## non-crystalline HfO2 with 6.7 surface OH groups per square nanometer, (cyclopentadienyl)indium adsorbed on a full inhibitor layer of (dimethylamino)trimethylsilane (bound by SiMe3(NMe2) + H* → SiC3H9* + C2H7N; 2.5 per nm²), less one molecule per cell,, in-plane cell area 1.19 nm²
HSE06-D3(BJ)//r2SCAN+rVV10 results
remark: not checked against measurements; one patch of a glass that a learned potential made
molecular adsorption energy (negative if bound): -0.92 eV

## clean TiN(100) surface, RuO4 adsorbed on a full inhibitor layer of octylphosphonic acid (bound by OctPO3H2 → PC8H18O3* + ½ H2; 5.0 per nm²), less one molecule per cell,, in-plane cell area 1.78 nm²
r2SCAN+rVV10 results
remark: not checked against measurements; its electronic state is in doubt
molecular adsorption energy (negative if bound): -5.22 eV

## bare W(110), tetrakis(dimethylamido)hafnium adsorbed on a full inhibitor layer of benzoic acid (bound by PhCOOH → C7H5O2* + ½ H2; 2.0 per nm²), less one molecule per cell,, 1.48 nm² cell
optB88-vdW//r2SCAN+rVV10 results
remark: not checked against measurements
molecular adsorption energy (negative if bound): -1.68 eV

## clean Cu(111), tricarbonyl(trimethylenemethane)ruthenium adsorbed on a full inhibitor layer of butyltrihydroxysilane (bound by Si(nBu)(OH)3 → SiC4H11O3* + ½ H2; 5.4 per nm²), less one molecule per cell,, in-plane cell area 1.48 nm²
r2SCAN+rVV10 results
remark: not checked against measurements; the reference layer relaxed to a lower form
molecular adsorption energy (negative if bound): -0.43 eV

## α-cristobalite SiO2(101) with 4.9 single silanols per nm², tricarbonyl(trimethylenemethane)ruthenium adsorbed on a full inhibitor layer of (dimethylamino)trimethylsilane (bound by SiMe3(NMe2) + H* → SiC3H9* + C2H7N; 2.5 per nm²), 1.63 nm² cell
optB88-vdW//r2SCAN+rVV10 results
remark: not checked against measurements
molecular adsorption energy (negative if bound): -0.62 eV

## clean Ru(0001), bis(ethylcyclopentadienyl)ruthenium adsorbed on a full inhibitor layer of butyltrihydroxysilane (bound by Si(nBu)(OH)3 → SiC4H11O3* + ½ H2; 5.1 per nm²), in-plane cell area 1.57 nm²
optB88-vdW//r2SCAN+rVV10 results
remark: not checked against measurements
molecular adsorption energy (negative if bound): -0.87 eV